First-principles data

Hf2 N2 Sc1 (space group Immm, No. 71)
functional: DFT (r2SCAN)
Sc 3d partial density of states at the Fermi level per eV per Sc atom: 0.65
Hf 5d partial density of states at the Fermi level per eV per Hf atom: 0.68
N 2p partial density of states at the Fermi level per eV per N atom: 0.085

O8 P2 Sn1 Sr1 (space group C2/c, No. 15)
functional: r²SCAN shifted to the HSE06 gap
direct-transition absorption onset at α = 1 × 10⁴ cm⁻¹: 6.59 eV
calculated absorption onset relative to the band gap: 0.76 eV
direct-transition absorption onset at α = 10 × 10⁴ cm⁻¹: 7.13 eV
absorption coefficient at 589 nm from direct transitions: 0.00 per μm
limiting efficiency of a 0.5-micrometre-thick solar cell based on the direct absorption spectrum: 0.0 %